Calculated properties

formula; symmetry; theory; result
NaSrCrO4; P21/m; r²SCAN+U; total magnetic moment per atom 0.14 μ_B/atom
CoCuRhTa; Pmmm, no. 47; r2SCAN meta-GGA; "L* value 82; CIE 1976 a* coordinate 1; b* 0.00; chroma C* 1"
ZrAgIn; P-6m2; r2SCAN meta-GGA; "L* value 76; CIE 1976 a* coordinate 2; b* 6; chroma C* 7"
ThCr2Si2-type Co2Si2Sr; -; r2SCAN meta-GGA; "L* value 72; CIE 1976 a* coordinate 0.00; b* 5; chroma C* 5"
Ge4Hf2Zn; Cmcm, no. 63; r2SCAN meta-GGA; "per-atom electron population of the occupied Hf(5d) states 3.3; occupied Hf 5d band centre relative to E_F -3.32 eV; per-atom electron population of the occupied Zn(3d) states 9.9; occupied Zn 3d band centre relative to E_F -8.57 eV; per-atom electron population of the occupied Ge(4s) states 1.4; occupied Ge 4s band centre relative to E_F -9.35 eV"
RbFeSeS; C2/m; r²SCAN+rVV10; atomic volume 27.4 Å^3/atom
AlCa2InSe5; Cmc21, no. 36; r²SCAN+rVV10; "per-atom electron population of the occupied In(5s) states 1.0; barycentre of the filled part of the In 5s band referenced to the valence band edge E_v -5.65 eV; per-atom electron population of the occupied In(5p) states 1.6; per-atom electron population of the occupied Al(3p) states 1.7; per-atom electron population of the occupied Se(4p) states 4.9; barycentre of the filled part of the Se 4p band referenced to the valence band edge E_v -1.97 eV"
Br2ClSrTl; Cmcm, no. 63; r²SCAN+rVV10 shifted to the HSE06 gap; "RI at 589 nm (along a) 1.96; refractive index along the b axis at 589 nm 1.94; c-axis refractive index at 589 nm 1.95"